DFT results

Compound  Space group  Case  Method  Remark  Volume per atom [Å^3/atom]
PdPt3Te4  C2/m  -  HSE03  -  21.6
zinc-blende GaSb  F-43m  -1% biaxial strain in the (001) plane  optB86b-vdW  -  29.0
MnPd5  Cmmm  -  PBEsol  -  14.4
MgRh2Si  Fm-3m  -  PET-OMAD-S (machine-learned potential)  -  13.1
In2AlAs2Sb  I-4m2  at 1.5 GPa  r2SCAN  -  27.8
SrMgAu2Al2  P-3m1  -  r2SCAN  -  21.7
Nb4GaC2P  P-6m2  -  PET-MAD-S 1.6 (machine-learned potential)  -  14.1
Mg3TaN3  Cmcm  -  PBEsol  -  13.0
InGaSe2  P21/m  -  r2SCAN  -  31.3
CsLiTe  P4/nmm  -  rSCAN  -  35.8
Hf2PdAg  Fm-3m  -  r2SCAN  doubtful  18.8
VRhGe  F-43m  -  PBEsol  -  15.7
SrNiIn3  Fmm2  -  HSEsol  -  23.6
BaAg2ZnSn  Imm2  -  PET-OMat-S (machine-learned potential)  -  25.6
TaIrSi2  Pmc21  -  HSE06  -  14.4
Ba3GaO  Pm-3m  -  r2SCAN  -  32.0
P2Te2S  R-3m  -  vdW-DF-C09  -  22.8
Ba2Au  Amm2  -  PBEsol  -  41.9
ScAgO2  P63/mmc  at 4 GPa  r2SCAN  -  13.5
Hf6PtAl2  P-62m  -  HSE06  -  20.3
MgBe2SeS2  Cc  -  PBEsol  -  17.6
K2TlTaSe4  I-42m  -  HSE06  -  33.0
K2SiCl6  Fm-3m  -  N12  -  25.5
HfPd3Au2  Cmmm  -  HSE12  -  16.4